Computed values

gaseous AlBr2I, name: dibromoiodoaluminium
functional: CCSD(T)//ωB97X-D3(BJ)
remark: not checked against measurements
vertical electron affinity: 0.29 eV
adiabatic electron affinity: 1.60 eV
anion vertical detachment energy: 2.65 eV

dissociation of adsorbed CH₂C(O)CHC(CH)O into adsorbed CH₂C(O)CHC(C)O and H on Ru(0001)
functional: r2SCAN+rVV10//rev-vdW-DF2
remark: the same calculation in rev-vdW-DF2 missed its lab check
activation barrier from the adsorbed reactant: 0.41 eV